Simulation summary

harmonic transition-state theory on r2SCAN+rVV10//rev-vdW-DF2 gives the reaction Ni(tmeda)Cl2* → Ni(CH3N(CH3)CH2CHN(CH3)CH3)Cl2* + H* on Al/Ni-terminated NiAl(110) precovered with 11.0 H per nm² (1.64 nm² cell, tmeda: tetramethylethylenediamine) (remark: the same calculation in rev-vdW-DF2 missed its lab check on clean surfaces' barriers; the surface itself rearranges; may be too fast, as any rise to the separated fragments isn't counted; may be bound too weakly, as this method favours another spin) a log10(k_f/s⁻¹) at 200 °C of -17.6, a log10(k_f/s⁻¹) at 300 °C of -12.3, a log10(k_f/s⁻¹) at 400 °C of -8.6 and a log10(reaction probability per collision from the gas) at 300 °C, site blocking by the layer ignored of -15.7.

transition-state theory with Eckart tunneling on PBE0-D3(BJ)//ωB97X-D3(BJ) gives WCl5 + CH3CH2OH → W(CH3CH2O)Cl4 + HCl (gas-phase protonolysis) (remark: the same calculation in ωB97M-V missed its lab check on rates; overstated, as the saddle lies below the reactants; strong spin-orbit coupling is left out) a log10 k_HPL at 100 °C (k in cm³/molecule/s) of -12.6, a log10 k_HPL at 200 °C (k in cm³/molecule/s) of -13.0, a log10 k_HPL at 300 °C (k in cm³/molecule/s) of -13.2 and a log10 k_HPL at 400 °C (k in cm³/molecule/s) of -13.4.

PW6B95-D3(BJ)//ωB97X-D3(BJ) predicts that the complex of Rh(SiCl3)Cl2 with SiCl4 resulting from gas-phase silyl group transfer between RhCl3 and Si2Cl6 (singlet) (remark: not checked against measurements; a ground state's spin is unsure) has a relative enthalpy at 298 K (vs. separated reactants) of -253.8 kJ mol⁻¹.

r2SCAN+rVV10 predicts that an antiparallel bilayer of CdI2-type ZnBr2 on HfSe2 with its upper layer shifted 1/6 of the cell's long diagonal from AbC CbA stacking (sites lettered from the bottom, anions in capitals, strained to a common lattice, AbC AcB is at 1/3) (remark: not checked against measurements) has an energy difference relative to the AbC AcB stacking configuration of 40.24 meV per unit cell, a vdW gap d_vdW (atomic plane to atomic plane) of 3.558 Å and a potential step (top vacuum minus bottom vacuum) of 94.7 mV.

r2SCAN predicts that Cl migration by the interstitial mechanism in V2AlC in P63/mmc (at the highest saddle for diffusion within the (001) plane, Cl next to 3 V and 3 Al and 1 C) has a lower local-mode energy ħω_⊥ of chlorine transverse to the path (frozen host) of 41 meV and a higher vibrational energy ħω of Cl perpendicular to the migration path (host atoms fixed) of 46 meV.

r2SCAN on HSE06 geometries gives the In_{Si}–Au_{Si} center in c-elemental silicon (charge 0, spin 1, about C3v symmetry, nucleus: Si with 4 Si at 2.35 to 2.36 Å, 7.73 Å from the atom with the most spin, mean of 6 alike) (remark: the ground state is unsure; the isotropic part lacks core polarization) a ²⁹Si Fermi contact term of -3.58 MHz and an axial spin-dipolar term b of the ²⁹Si A-tensor (A∥ = a_iso + 2b) of -0.94 MHz.

TASK predicts that C on O's site near the interface of amorphous HfO2 on amorphous InGaZnO4 (0.9 Å into the amorphous InGaZnO4 from interface 1) (remark: one site in one model; one charge is only metastable; the glass itself may hold the carrier; includes a wider rearrangement of the stack; the same calculation in HSE06 missed its lab check) has a thermodynamic transition level ε(+4/+2) relative to the valence band maximum of amorphous InGaZnO4 of 2.84 eV, a thermodynamic transition level ε(+2/0) relative to the valence band maximum of amorphous InGaZnO4 of 3.05 eV, a thermodynamic transition level ε(+1/0) relative to the valence band maximum of amorphous InGaZnO4 of 2.55 eV and a thermodynamic transition level ε(0/-1) relative to the valence band maximum of amorphous InGaZnO4 of 2.49 eV.

r2SCAN+rVV10 gives ruthenium diffusion in the Cu lattice (remark: the same calculation in r2SCAN missed its lab check) an energy of substitutional Ru relative to the lowest-energy Ru configuration there of 0.00 eV and an excess energy of the Ru_Cu–V_Cu defect complex over the most favorable Ru state there of 1.23 eV.

r2SCAN predicts that the V_{Al}–Mg_{Al} center in wurtzite aluminium nitride (net spin 2 μB at charge -2 and 1 μB at charge -3) (remark: the pair isn't bound at some charges; such barriers missed their lab check, and real ones can be far lower) has a ΔE_b for e⁻ capture (Marcus), initial charge state -2 of 1.67 eV.

B3LYP-D4/C-PCM with no outer waters predicts that the dication [Ce(C2H3O2)(OH)(H2O)6]²⁺ in water (tricapped trigonal prismatic, singlet, ligand bound by 2 carboxyl O; ligand, in any protonation state: acetate) has a d_min(Ce–O_carboxyl) of 2.433 Å, a longest Ce–O coordination bond length to a carboxyl donor atom of 2.463 Å, a bond distance between cerium and the hydroxyl oxygen of 2.071 Å, a shortest Ce–OH2 bond length of 2.520 Å and a longest Ce–water bond distance of 2.577 Å.

ωB97M(2) with measured sublimation enthalpies and rev-vdW-DF2's formation energy of the solid predicts that the reaction W((CH3)3CN)2(N(CH3)2)2(g) + 3 SiH2Cl2(g) → WSi2(s) + 2 CH3C(CH2)CH3(g) + 2 CH3NCH2(g) + SiCl2(g) + 4 HCl(g) + 2 NH3(g) (remark: the same calculation in ωB97M-V missed its lab check) has a ΔH_298K for the reaction of 6.11 eV.

HSE06 on r2SCAN geometries predicts that an O atom (bonded to 4 In; 3.52 Å from the defect) at an O vacancy (charge +2; the missing O was bonded to 1 In and 2 Ga; nearest metals Ga at 2.1 Å, Ga at 2.4 Å, Ga at 2.8 Å, In at 3.2 Å and Ga at 3.4 Å) in amorphous In-Ga oxide (In:Ga = 1:2) (remark: such values missed their lab check; a learned potential made the glass; includes a lasting rearrangement of the glass) has a NQCC C_Q for ¹⁷O of 2.43 MHz.

LAK on r2SCAN geometries gives GaAlAs2 (space group P-4m2) in which Se replaces 1.56% of the As atoms (3.4×10²⁰ cm⁻³) (ordered alloy, periodic array of neutral dopants, at the undoped r2SCAN lattice, no spin-orbit coupling) (remark: not checked against measurements) a doping-induced shift of the lowest level of the split conduction band edge of -0.090 eV, a spectral weight of the lowest level of the split conduction band edge of 42 %, a doping-induced shift of the second-lowest level of the split conduction band edge of -0.025 eV and a spectral weight of the second-lowest level formed by splitting of the conduction band edge E_c of 49 %.

LC-ωPBE-D3(BJ)/SMD//B3LYP-D4 with no outer waters predicts that the aqueous equilibrium [Bi(NH3)3(H2O)5]³⁺ + NH3 ⇌ [Bi(NH3)4(H2O)4]³⁺ + H2O (remark: the same calculation in ωB97M-V/SMD missed its lab check; the method's mean absolute error on like measurements is 10.4 log units) has a log K for binding at 25 °C of 4.3.

RPBE ΔSCF on r2SCAN+rVV10 geometries predicts that an O atom (in ClMoO2; bonded to Mo; accepting 2 H bonds from N; one of 2 alike) of the adsorbed product of the step N-H* + MoO2Cl2 → N-MoO2Cl* + HCl on θ-TaN(0001), with a full layer of NH in the places of the next N (coverage 1.12 per nm²) (remark: not checked against measurements; an idealized termination; the program warned about the relaxation's electronic state; the slab is probably too thin, so it may be 0.4 eV off; the product may have lower forms) has an O 1s binding energy shift relative to O bonded to Mo in gas-phase MoO2Cl2 (work function of the adsorbate-free surface added) of -5.64 eV.

r2SCAN+rVV10 predicts that the nonpolar Pbcn phase of HfO2 with 12.5% of the cations replaced by Y, 6.25% by Ti and 3.12% of the O atoms removed for charge neutrality (stress-free, one quasi-random Hf26Y4Ti2O62 cell) has an effective number of nearest neighbors of Y of 5.8, a mean Y bond length of 2.250 Å, an effective number of nearest neighbors of Hf of 5.6, a mean Hf bond length of 2.073 Å, an effective number of nearest neighbors of Ti of 4.6 and a mean Ti bond length of 1.908 Å.